Simulation summary

We ran r²SCAN molecular dynamics on the recoil ejection of H3O from the surface of amorphous HfO2 with 6.7 OH per nm², then modified (added HCl: 6.7 per nm²) (kick along the outward normal to the group H3O as a whole, which has no covalent bonds to the surface and whose O lies 0.41 Å below the highest atom, 1.19 nm² cell at 0 K, one trajectory after a recoil of 3.361 eV, the departing fragment being the kicked atoms with any ligands that hung on them, less any that have broken away) (remark: may be off, as the trajectory didn't conserve energy well; a learned potential made the glass) and found that its restoring force on the departing fragment at 8.8 fs is 1.01 eV/Å, its restoring force on the departing fragment at 18.9 fs is 1.30 eV/Å, its restoring force on the departing fragment at 29.31 fs is 1.54 eV/Å, its restoring force on the departing fragment at 43.31 fs is 1.59 eV/Å, its restoring force on the departing fragment at 66.65 fs is -5.26 eV/Å and its restoring force on the departing fragment at 86.06 fs is 1.88 eV/Å.